Compound	Symmetry	System	Theory	Remark	Result
ordered Ge$_{0.5}$Si$_{0.5}$C	R3m	[1$\bar{1}$00], [0001] shear strain component = +1.2%	hybrid DFT (HSE06)	-	calculated VBM–CBM gap 1.02 eV
Al$_3$As$_3$Ga$_2$Sb$_2$	Imm2	+3% (001) biaxial strain	r2SCAN+SOC	-	calculated min. direct gap 0.798 eV
AsHfNbP	P$\bar{6}$m2	-	DFT (r2SCAN)	-	calculated VBM–CBM gap 0.00 eV
CCdN$_2$	R$\bar{3}$m	[0001], [11$\bar{2}$0] shear strain component = +3%	DFT (r2SCAN)	without LO-TO splitting	maximum zone-center phonon frequency (no LO-TO splitting) 2075 1/cm
magnesium mercury zinc telluride (MgHg$_2$ZnTe$_4$)	P$\bar{4}$m2	in the CdHg$_2$ZnTe$_4$ lattice	DFT (r2SCAN)	without LO-TO splitting	maximum zone-center phonon frequency (no LO-TO splitting) 267 1/cm
lanthanum aluminum telluride (LaAlTe$_2$)	P1	-	DFT-PBEsol	-	V/N 28.1 Å^3/atom
lithium zinc germanide (LiZnGe)	F$\bar{4}$3m	-	DFT (r2SCAN)	-	softest optical mode frequency at q = 0 (negative if unstable) 100.3 1/cm
indium cadmium fluoride (In$_2$CdF$_4$)	I4/mmm	-	DFT (LDA)	-	softest optical mode frequency at q = 0 (negative if unstable) 63.94 1/cm
TaPtSi	Pnma	-	DFT-PBEsol	-	E$_f$ -0.77 eV atom⁻¹
Ag2SnGeAs2	P1	-	WC	-	calculated VBM–CBM gap 0.00 eV
Y3AsTe2	P-3m1	-	DFT-PBEsol	without LO-TO splitting	maximum zone-center phonon frequency (no LO-TO splitting) 212 1/cm
LaAuZn$_2$Ga intermetallic	I$\bar{4}$m2	-	rMS-RPBEl	-	V/N 20.1 Å^3/atom
AlIn$_4$N$_4$Sb	R3m	-	DFT-PBEsol	-	V/N 17.1 Å^3/atom
ordered Mo$_{0.75}$W$_{0.25}$N	P$\bar{6}$m2	-	PET-OMat-S (machine-learned potential)	-	E$_f$ -0.36 eV atom⁻¹
ordered AlSb$_{0.6}$As$_{0.4}$	Cm	+2.25% biaxial (001) strain at constant perpendicular cell length	DFT-PBEsol	-	strain energy E$_s$ 11.17 meV/atom; half-trace of the in-plane stress tensor (compression negative) 2.864 GPa
Bi$_4$CdHgSiSn	I$\bar{4}$	-	MACE-MPA-0 (machine-learned potential)	-	E$_f$ 0.18 eV atom⁻¹
Ag$_2$PbS$_2$Se$_2$Si	Fmm2	-	DFT (LDA)	doubtful: it includes the strain energy of another functional's geometry	E$_f$ -0.35 eV atom⁻¹
Y2Ga2AlAs5	R3m	-	DFT (r2SCAN)	-	directionally averaged hole effective mass (harmonic mean) 0.287 m_0
NaCuAl2Se4	I-4	-	LAK	doubtful: it includes the strain energy of another functional's geometry	E$_f$ -0.94 eV atom⁻¹
lithium cobalt tin sulfide (Li$_2$CoSnS$_4$)	I$\bar{4}$2m	-	PET-OMat-S (machine-learned potential)	-	E$_f$ -0.73 eV atom⁻¹
Y$_2$Ru$_3$Ni intermetallic	R$\bar{3}$m	in the Sc$_2$Ru$_3$Ni lattice	DFT-PBEsol	-	near-Fermi-level density of states (DOS, window half-width ≈ 0.2 eV) 0.613 states/eV per atom; directionally averaged bare plasma frequency 3.641 eV; free-carrier plasma energy in the ab plane 4.258 eV; intraband plasma frequency ω$_p$ (E ∥ c) 1.873 eV; direction-averaged resistivity scaling figure of merit (ρ$_{0λ}$) 16.88 10⁻¹⁶ Ω m²; bulk resistivity × MFP, basal plane 12.43 10⁻¹⁶ Ω m²
titanium telluride (Ti$_3$Te)	Pm$\bar{3}$m	-	DFT-PBEsol	doubtful	avg. Fermi velocity v$_F$ 2.604 10⁵ m/s
barium phosphide (BaP$_4$)	P2$_1$/c	-	SCAN0	-	calculated min. direct gap 1.745 eV
YInGa intermetallic	P3m1	in the LaInGa lattice	DFT-PBEsol	-	mean nearest-neighbour distance 2.838 Å; mean distance d$_{avg}$ of the 12 nearest atoms from the Y site 3.417 Å
Ca3SiO5	P-43m	-	MACE-MPA-0 (machine-learned potential)	without LO-TO splitting	maximum zone-center phonon frequency (no LO-TO splitting) 894 1/cm
Ag$_2$CdHfSe$_2$Te$_2$	Fmm2	-	DFT-PBEsol	without LO-TO splitting	maximum zone-center phonon frequency (no LO-TO splitting) 226 1/cm
Au2In2TeSe3	P1	-	DFT (LDA)	-	average electron effective mass 0.61 m_0
C$_3$Ge$_8$Si$_5$	R3m	-	PET-OMAD-S (machine-learned potential)	-	G$_{Hill}$ 55.60 GPa; Young's modulus (Voigt–Reuss–Hill average) 139.5 GPa; C$_{11}$ 162.6 GPa; C$_{12}$ 49.86 GPa; C$_{13}$ 54.73 GPa; C$_{33}$ 215.4 GPa
Mo$_2$SSe$_2$Te	P3m1	-	rVV10	-	E$_f$ -0.36 eV atom⁻¹
NbPtS$_2$Se$_2$	P$\bar{3}$m1	-	rVV10	-	E$_f$ -0.69 eV atom⁻¹
AgGeLiO$_3$	P2$_1$2$_1$2$_1$	-	DFT-PBEsol	-	bulk modulus B$_0$ 74 GPa
indium aluminum oxide (InAlO$_3$)	R3m	-	HLE17	-	average electron effective mass 0.32 m_0